First-principles data

compound  space group  case  functional  remark  γ$_{surf}$ [J/m2]  lab value
In3Ga2As5  I-4m2  (100) surface, 4.3 Å film  LDA  doubtful: it includes the strain energy of another functional's geometry  0.56  -
PtNiSi  #216  (110) surface, 7.8 Å thick layer  LDA  doubtful: it includes the strain energy of another functional's geometry  2.07  -
Zn4S3Te  P3m1  (11-20) surface, 5.9 Å film  GGA-PBEsol  -  0.38  -
CrMo$_{3}$C$_{2}$N$_{2}$  #187  (11-20) surface, 4.2 Å thick layer  PET-OMAD-S (machine-learned potential)  -  2.88  -
PtNiGe$_{2}$  #14  (010) surface, 14.8 Å thick layer  r²SCAN  doubtful: it includes the strain energy of another functional's geometry  1.22  -
MgZn4S5  I-4  (100) surface, 4.3 Å film  GGA-PBE  doubtful: it includes the strain energy of another functional's geometry  0.69  -
Mo  #229  (110) surface, 8.9 Å thick layer  optB86b-vdW  doubtful: it includes the strain energy of another functional's geometry  3.22  Mo (Im-3m): mean surface energy = 1.96 J/m² (solid at melting point)
PdNiGeSi  #31  (100) surface, 3.4 Å thick layer  GGA-PBEsol  -  1.48  -
Al2CTe  R3m  (11-20) surface, 9.0 Å film  GGA-PBE  -  0.39  -
zinc-blende ZnTe  -  (110) surface, 8.7 Å thick layer  GGA-PBE  -  0.24  surface energy = 0.56 J/m² ((110) face, fracture energy, fracture experiments)
PbGe  #216  (110) surface, 11.4 Å thick layer  GGA-PBE  -  0.50  -
BaAg$_{2}$TiS$_{4}$  #23  (010) surface, 3.5 Å thick layer  LDA  -  0.39  -